{"formula": "a shorted capacitor of polar (Pca21) Hf0.5Zr0.5O2 (001) between W(110) electrodes", "case": "8 cation planes thick, ordered alloy, bcc W strained to fit the film, abrupt single-domain model, polarization counted from cubic fluorite, with Pt in place of the metal of the electrode's first plane at its top interface, polarized toward the top interface", "xc": "RPBE on r²SCAN+rVV10 geometries", "remark": "not checked against measurements; an electrode reconstructed", "E⊥ in the film (normal to the film plane, negative if opposing P) [MV/cm]": 7.6}
{"formula": "a shorted capacitor of polar (Pca21) Hf0.5Zr0.5O2 (001) between Ti-ended TiN(111) electrodes", "case": "10 cation planes thick, ordered alloy, rock-salt TiN strained to fit the film, abrupt single-domain model, polarization counted from cubic fluorite", "xc": "PBEsol on r²SCAN+rVV10 geometries", "remark": "not checked against measurements; the film became distorted at an interface", "E⊥ in the film (normal to the film plane, negative if opposing P) [MV/cm]": -1.9}
{"formula": "a shorted capacitor of polar (Pca21) Hf0.5Zr0.5O2 (001) between HfN(001) electrodes", "case": "8 cation planes thick, ordered alloy, rock-salt HfN strained to fit the film, abrupt single-domain model, polarization counted from cubic fluorite", "xc": "TASK on r²SCAN+rVV10 geometries", "remark": "not checked against measurements; the film became distorted at an interface", "E⊥ in the film (normal to the film plane, negative if opposing P) [MV/cm]": -5.9}
{"formula": "short-circuited Ru/wz-AlN/Ru heterostructure with all layers (0001)-oriented", "case": "8 cation planes thick, hcp Ru strained to fit the film, abrupt single-domain model, with 1/3 N added for each outermost cation at its top interface, polarized toward the top interface", "xc": "RPBE on r²SCAN+rVV10 geometries", "remark": "not checked against measurements", "E⊥ in the film (normal to the film plane, negative if opposing P) [MV/cm]": -0.5}
{"formula": "shorted capacitor of wurtzite Al0.67Sc0.33N (0001) on Pt(111) and under Ti(0001)", "case": "8 cation planes thick, ordered alloy with zigzag chains of the rarer cation, fcc Pt and hcp Ti strained to fit the film, single domain, polarized toward the top interface", "xc": "PBEsol on r²SCAN+rVV10 geometries", "remark": "not checked against measurements; an electrode reconstructed; an interface reacted", "E⊥ in the film (normal to the film plane, negative if opposing P) [MV/cm]": -3.5}
{"formula": "short-circuited Ir/PbZr0.5Ti0.5O3/Ir heterostructure (tetragonal P4mm film, all layers (001)-oriented)", "case": "16 cation planes thick, ending in (Zr,Ti)O2 below and PbO above, ordered alloy, fcc Ir strained to fit the film, abrupt single-domain model, polarized toward the top interface", "xc": "TASK on r²SCAN+rVV10 geometries", "remark": "not checked against measurements", "E⊥ in the film (normal to the film plane, negative if opposing P) [MV/cm]": 0.6}
{"formula": "ferroelectric o-phase (Pca21) Hf0.5Zr0.5O2 (001) layer between two grounded O-terminated RuO2 (100) contacts", "case": "8 cation planes thick, ordered alloy, rutile RuO2 strained to fit the film, abrupt single-domain model, polarization counted from cubic fluorite, with 1/2 O removed and 1/2 N added for each outermost cation at its top interface, polarized toward the top interface", "xc": "PBEsol on r²SCAN+rVV10 geometries", "remark": "not checked against measurements; an electrode reconstructed; the film became distorted at an interface", "E⊥ in the film (normal to the film plane, negative if opposing P) [MV/cm]": -9.5}
{"formula": "capacitor at V = 0 (film: wurtzite Ga0.67Sc0.33N (0001), both electrodes: IrAl (001) with Ir termination)", "case": "8 cation layers thick, ordered alloy with zigzag minority-cation chains, CsCl-type IrAl strained to match the film, abrupt interfaces, single domain", "xc": "RPBE on r²SCAN+rVV10 geometries", "remark": "not checked against measurements", "E⊥ in the film (normal to the film plane, negative if opposing P) [MV/cm]": -1.0}
{"formula": "ferroelectric o-phase (Pca21) ZrO2 (001) layer between two grounded N-terminated TiN (111) contacts", "case": "8 cation layers, rock-salt TiN strained to match the film, abrupt interfaces, single domain, polarization referenced to cubic fluorite", "xc": "TASK on r²SCAN+rVV10 geometries", "remark": "not checked against measurements; an electrode reconstructed", "E⊥ in the film (normal to the film plane, negative if opposing P) [MV/cm]": 9.7}
{"formula": "short-circuited metal-ferroelectric-metal capacitor of P4mm KNbO3(001) with SrO-terminated SrNbO3(001) as the metal", "case": "17 cation planes thick, ending in NbO2, cubic perovskite SrNbO3 strained to fit the film, started as one domain, polarity named as it started", "xc": "PBEsol on r²SCAN+rVV10 geometries", "remark": "not checked against measurements; the film split into two opposed domains, so its polarization and field are only means; sensitive to the k-mesh; carriers spilled into the film in r2SCAN+rVV10, so barriers and fields reflect a pinned band edge, not the interface; rough, as the potential in the film isn't linear", "E⊥ in the film (normal to the film plane, negative if opposing P) [MV/cm]": 0.3}
{"formula": "capacitor at V = 0 (film: wurtzite Al0.67Sc0.33N (0001), both electrodes: TiN (111) with Ti termination)", "case": "8 cation planes thick, ordered alloy with zigzag chains of the rarer cation, rock-salt TiN strained to fit the film, single domain, with 1/3 O added for each outermost cation at its top interface, polarized toward the top interface", "xc": "LDA on r²SCAN+rVV10 geometries", "remark": "not checked against measurements; the electrode is strained by up to 5.6%", "E⊥ in the film (normal to the film plane, negative if opposing P) [MV/cm]": 4.5}
{"formula": "a shorted capacitor of monoclinic (P21/c) HfO2 (001) between Ta-ended TaN(111) electrodes", "case": "8 cation planes thick, clamped to the polar phase's lattice, twofold axis a along the polar phase's long axis, rock-salt TaN strained to fit the film, abrupt single-domain model", "xc": "LDA on r²SCAN+rVV10 geometries", "remark": "not checked against measurements", "electric field across the film thickness (magnitude) [MV/cm]": 0.0}
{"formula": "short-circuited Rh/PbZr0.5Ti0.5O3/Rh heterostructure (tetragonal P4mm film, all layers (001)-oriented)", "case": "d = 17 cation planes, PbO termination, ordered cation distribution, fcc Rh strained onto the film lattice, single-domain state", "xc": "TASK on r²SCAN+rVV10 geometries", "remark": "not checked against measurements; the electrode is strained by up to 6.0%; an interface reacted", "E⊥ in the film (normal to the film plane, negative if opposing P) [MV/cm]": 0.2}
{"formula": "wurtzite-phase Ga0.67Sc0.33N(0001) layer between two tungsten (110) contacts held at the same potential", "case": "8 cation planes, ordered, zigzag minority-cation chains, bcc W matched to film, single domain", "xc": "r²SCAN+rVV10", "remark": "not checked against measurements; an interface reacted", "E⊥ in the film (normal to the film plane, negative if opposing P) [MV/cm]": 3.7}
{"formula": "short-circuited capacitor of tetragonal P4mm PbTiO3(001) with O-terminated IrO2(110) electrodes", "case": "11 cation planes thick, ending in TiO2, rutile IrO2 strained to fit the film, abrupt single-domain model", "xc": "LDA on r²SCAN+rVV10 geometries", "remark": "not checked against measurements; an electrode reconstructed; a band edge is near the Fermi level in r2SCAN+rVV10, so carriers may spill into the film", "E⊥ in the film (normal to the film plane, negative if opposing P) [MV/cm]": -2.0}